We ran a fit to the RPA's screening (on r2SCAN's bands) on S6TiZr (Pm) and found that its range-separation parameter is 1.33 Å⁻¹.
When Rb3AsTeSeS2 (P21/c) is calculated with a fit to the RPA's screening (on r2SCAN's bands), the range-separation parameter is 1.11 Å⁻¹.
We ran a fit to the RPA's screening (on r2SCAN's bands) on niobium oxyphosphate (NbO(PO4)) (P-4m2) and found that its range-separation parameter is 1.37 Å⁻¹.
We ran a fit to the RPA's screening (on r2SCAN's bands) on niobium dioxyfluoride (NbO2F) (Cmcm) and found that its range-separation parameter is 1.17 Å⁻¹.
When rock-salt magnesium sulfide is calculated with a fit to the RPA's screening (on r2SCAN's bands), the range-separation parameter is 1.28 Å⁻¹.
When ScSn2SbS6 (P1) is calculated with a fit to the RPA's screening (on r2SCAN's bands), the range-separation parameter is 1.27 Å⁻¹.
When O8Ti3Zn2 (Cmce) is calculated with a fit to the RPA's screening (on r2SCAN's bands), the range-separation parameter is 1.40 Å⁻¹.
When F20In3N2O2Sc3 (P1) is calculated with a fit to the RPA's screening (on r2SCAN's bands), the range-separation parameter is 1.34 Å⁻¹.
When NaSbSr (P-62m) is calculated with a fit to the RPA's screening (on r2SCAN's bands), the range-separation parameter is 1.10 Å⁻¹.
When strontium peroxide (SrO2) (P1) is calculated with a fit to the RPA's screening (on r2SCAN's bands), the range-separation parameter is 1.40 Å⁻¹.
We ran a fit to the RPA's screening (on r2SCAN's bands) on defect chalcopyrite cadmium gallium telluride and found that its range-separation parameter is 1.14 Å⁻¹.
When BrIZr (P31m) is calculated with a fit to the RPA's screening (on r2SCAN's bands), the range-separation parameter is 1.21 Å⁻¹.